* Ta2Ru5Al3 in P-1: r2SCAN+D3(BJ) N(E) within ~0.4 eV of EF 0.370 states/eV per atom
* scandium platinum silicide ScPt₂Si in Cmcm, (110) face, 10.3 Å thin film: LDA WF 5.2 eV
* hafnium zirconium carbide Hf₄ZrC₅ in I4/m: r2SCAN+SOC calculated bandgap energy 0.0 eV
* yttrium gold silicide Y₂AuSi₂ in P4/mbm, (100) face, 13.6 Å thin film: r2SCAN+rVV10 WF 3.1 eV
* Al₅P₂AsSb₂ in Imm2: optB88-vdW hole effective mass (harmonic mean over directions) 0.322 m₀
* intermetallic CoPt₄Ni(110) in P4/mmm, 7.7 Å thin film: r²SCAN WF 5.3 eV
* Cd₇S₄Se₂Te in R3m, neutral antisite S on the Se sublattice (site 2 of 2), 42-atom supercell, referenced to the pure elements: GGA-PBEsol formation energy -0.2 eV
* GaTeSiAs in P3m1, ultrathin sheet, 1 ML: HSE06+D3 mean NN distance 2.454 Å, z_max − z_min of the atomic positions 4.761 Å, lattice constant a 3.848 Å
* intermetallic Mg₂Au₉Zn in P4/mmm, Ga-on-Au substitution (site 1 of 4), 1-in-18 replacement: GGA-PBEsol (remark: doubtful) N(E) within ~0.4 eV of EF 0.305 states/eV per atom
* Pb₂CGe in R3m: r²SCAN cell volume per atom 25 A^3/atom
* Ti2Nb3N5 in C2/m, (001) surface, 19.4 Å film: WC (remark: doubtful: it includes the strain energy of another functional's geometry) surface energy σ 2.1 J m-2
* Ti₂Pt₂GeSi in R3m, neutral antisite Pt on the Si sublattice (site 1 of 2), 48-atom supercell, referenced to the pure elements: r²SCAN formation energy 2.6 eV
* vanadium tungsten carbide V₃WC₄ in Fmm2: PET-OMat-S (machine-learned potential) cell volume per atom 10 A^3/atom
* Mo₂Re₂S₅Te₃ in Pm, O-on-S substitution (site 4 of 5), 1-in-10 replacement: rVV10 substitution energy -0.9 eV
* intermetallic Y₃FeAg, (010)-oriented film, roughly 8 angstroms thick, using the ordered phase's crystallographic axes, outermost silver atoms replaced by gold: r²SCAN net spin moment 0.2 μB/atom
* intermetallic NiCu₂Al in I4/mmm: rev-vdW-DF2 N(E) within ~0.4 eV of EF 0.427 states/eV per atom
* intermetallic AuCuIn₂Sn₄ in P3m1, neutral Sn vacancy defect (next to 3 Au and 3 Cu), 32-atom supercell: HSE N(E) within ~0.4 eV of EF 0.425 states/eV per atom
* ScSeS in C2/m: GGA-PBEsol lowest zone-center optical phonon frequency (negative if imaginary) 57.26 1/cm
* Rh₃BSn(100) in I4/mcm, 8.6 Å thin film: r2SCAN+SOC WF 4.4 eV
* Hf2ZrInC in P4/mmm, neutral H interstitial, 30-atom cell, from the pure elements: r²SCAN formation energy -0.1 eV
* cesium mercury tin telluride Cs₂HgSnTe₄ in I-42m: HISS effective mass of electrons 0.35 m₀
* MgCd₂SSe₂(010) in Cmc2₁, 3.6 Å thin film: GGA-PBEsol ionisation energy 5.8 eV
* zirconium palladium silicide Zr₂PdSi₂ in Immm, neutral antisite Pd on the Si sublattice, 35-atom supercell: LDA N(E) within ~0.4 eV of EF 0.620 states/eV per atom
* Sr₃SSe₂ in P-3m1, neutral S self-interstitial, 24-atom supercell, referenced to the pure elements: rev-vdW-DF2 (remark: doubtful: it includes the strain energy of another functional's geometry) formation energy 1.3 eV